Simulation summary

* Al4CuRh5 [P4/mmm, No. 123]: DFT-PBEsol elastic constant C33 326.8 GPa, elastic constant C44 121.0 GPa, VRH Poisson's ratio 0.283, v_L (polycrystal) 6.375 km/s, transverse acoustic velocity v_T in polycrystalline form 3.505 km/s, Debye temperature from elastic constants 494.6 K
* Al6CuIrTi [P4mm, No. 99]: DFT-PBEsol elastic constant C33 184.0 GPa, elastic constant C44 55.45 GPa, VRH Poisson's ratio 0.281, v_L (polycrystal) 5.976 km/s, transverse acoustic velocity v_T in polycrystalline form 3.299 km/s, Debye temperature from elastic constants 423.7 K
* NPTi2 [P6_3/mmc, No. 194]: hybrid DFT (HSE06) elastic constant C33 434.4 GPa, elastic constant C44 193.8 GPa, VRH Poisson's ratio 0.230, v_L (polycrystal) 9.188 km/s, transverse acoustic velocity v_T in polycrystalline form 5.444 km/s, Debye temperature from elastic constants 786.3 K
* MgSn2S3 [P-3m1]: DFT-PBEsol elastic constant C33 100.7 GPa, elastic constant C44 45.72 GPa, VRH Poisson's ratio 0.291, v_L (polycrystal) 4.900 km/s, transverse acoustic velocity v_T in polycrystalline form 2.660 km/s, Debye temperature from elastic constants 316.1 K